First-principles data

With DFT (r2SCAN), we obtain for CsNO3 (space group No. 155) a lowest optical phonon at the zone centre (negative if imaginary) of -60.28 cm⁻¹.

With hybrid DFT (HSE06), we obtain for Hg3MgSe4 (space group No. 221) a theoretical band gap of 0.00 eV.

With revM06, we obtain for TlLiC (space group No. 216) a theoretical band gap of 0.67 eV.

Calculations on BiCaAu (space group No. 216) with DFT (r2SCAN) yield a density of states within about 0.4 eV of the Fermi level of 0.117 states/eV per atom.

Calculations on PtCuAl2 (space group P-6m2) with DFT (PBEsol) (remark: without LO-TO splitting) yield a top optical phonon of 342 cm⁻¹.

Calculations on CaAg2S2 (space group I41/amd) with PET-OMAD-S (machine-learned potential) yield an energy of formation of -0.87 eV per atom.

With r2SCAN+rVV10, we obtain for AlZn2Mn3 (space group No. 65) a net moment of 1.59 μB per atom.

With PET-MAD-S 1.6 (machine-learned potential), we obtain for Ga4InPSb4 (space group No. 82) a volume of 27.9 Å³ per atom.

With HISS, we obtain for Al5As3Sb2 (space group No. 160) a mean electron mass of 0.32 electron masses.

With PBEsol on HSE06 bands + spin-orbit coupling, we obtain for AlBN2 (space group No. 7) (uniaxial strain ε = +1% along [001]) an electron mobility at 300 K (mean over directions) of 229.2 cm²/(V s), an electron mobility at 300 K (along the stress) of 302.4 cm²/(V s) and an electron mobility at 300 K (across the stress, on average) of 192.5 cm²/(V s).

With DFT (PBEsol), we obtain for Hg6S2Te3Se (space group No. 1) (remark: without LO-TO splitting) a top optical phonon of 249 cm⁻¹.

Calculations on GaNaAs (space group No. 12) (shear strain of +3.38% between the [001] and [010] directions) with DFT (PBEsol) (remark: doubtful: the gap is so narrow that the bands may be crossed or inverted) yield a theoretical band gap of 0.08 eV.